Computed values

Ir8 Nb1 Sb8 Sc4 V3 [P-4, No. 81], gap: G0W0, wavelength: 365, period: 100, width: 30, height: 150 by Meep, on r2SCAN with the gap of G0W0@r2SCAN → wire grid polarizer contrast ratio at 365 nm 43.8 dB, WGP transmission T (λ = 365 nm) 61 %
TiW2O6F3 [P3m1], wavelength: 555, thickness: 200 by PBEsol, for the best-conducting or the mean polarisation → ħω_p of the lowest plasmon (most conductive polarisation or polarisation average) 1.41 eV
Al3 As4 In1 Se1 Zn1 [Cm, No. 8], temperature: 300 by DFT (r2SCAN) → c-axis lattice thermal conductivity at 300 K from the Boltzmann transport equation with r2SCAN 11.09 W/m·K
As2SeS2 [P21] by r2SCAN+rVV10 → modulus of rigidity (G) 9 GPa, E 23 GPa
Al1 As1 Hf1(001) surface [P4/nmm, No. 129] by DFT-PBEsol → WF 4.3 eV
NaLaO2 [I41/amd] by r2SCAN+rVV10 → modulus of rigidity (G) 34 GPa, E 91 GPa
Ba2Sr2AsPH2 [P21] by r2SCAN+rVV10 → atomic volume 28 Å3/atom
Ge4TeSe3 [R3m] by r2SCAN+rVV10 → atomic volume 24 Å3/atom
Ta3W2Al [P4/mmm] by DFT (r2SCAN) → ΔEf -0.2 eV/atom
P1 S1 Sc2 [R-3m, No. 166] by DFT (r2SCAN) → ΔEf -2.0 eV/atom
Be31 O32 Zn1 [P-4m2, No. 115] by DFT (r2SCAN) → ΔEf -2.9 eV/atom
Sn1 Ta4 W3 [Im-3m, No. 229] by r2SCAN+rVV10 → ΔEf 0.0 eV/atom